Crystal & Symmetry & System & Method & Result \\
\hline
MgY2Au & #123 & - & mBEEF & density of states within about 0.2 eV of the Fermi energy 0.713 states/eV per atom; average Fermi velocity 4.110 10⁵ m/s \\
Sc2HfPt9 & #123 & Hf_{Sc}[0], 24-atom cell & SCAN & density of states within about 0.4 eV of the Fermi energy 0.415 states/eV per atom \\